First-principles data

| formula | space group | case | theory | electronic density of states near the Fermi level (within about 0.4 eV) [states/eV per atom] |
|---|---|---|---|---|
| Y3PdZn3Si2 | P31m | neutral Pd interstitial, calculated in a cell of 27 atoms | mBEEF | 0.387 |
| D019 Ni3Sn | - | substitutional Cd on the Ni site, 1 out of 18 | vdW-DF3-opt2 | 0.741 |
| Mg3Y3PtCuAl | P3 | neutral Y vacancy, 27-atom cell | LDA | 0.736 |
| Co2AlSi2 | P-3m1 | substitutional Na on the Si site, Na doping level: 16.7% | LDA | 0.567 |